Q: What does scalar-relativistic PBE0 give for the isolated neutral V–Nb diatomic system (lowest electronic state found, relative to the separate atoms) (remark: not checked against measurements)?
A: The pair interaction energy at an interatomic distance of 0.25 Å is 9751.2 eV, the pair interaction energy at an interatomic distance of 0.3 Å is 6487.4 eV, the pair interaction energy at an interatomic distance of 0.35 Å is 4345.8 eV, the pair interaction energy at an interatomic distance of 0.4 Å is 3007.1 eV, the pair interaction energy at an interatomic distance of 0.45 Å is 2158.8 eV and the pair interaction energy at an interatomic distance of 0.5 Å is 1585.2 eV.

Q: What does DFT (r2SCAN) give for an O atom (bonded to 4 Zn; 3.62 Å from the defect) at interstitial H (charge -1; as H on metal; nearest metals Zn at 1.6 Å, Zn at 1.7 Å, Zn at 2.9 Å, Ga at 3.0 Å and Zn at 3.2 Å) in amorphous Ga-Zn oxide (Ga:Zn = 1:2) (remark: not checked against measurements; a learned potential made the glass; usually not the lowest form at this charge; without the cell's charged background, about 0.2 eV higher per unit of positive charge; with the core hole its sign may differ)?
A: The O 1s BE shift (initial state only) vs. mean O BE of the defect-free film is 0.17 eV and the O 1s binding energy shift in the initial-state approximation, relative to the same atom without the defect is -0.04 eV.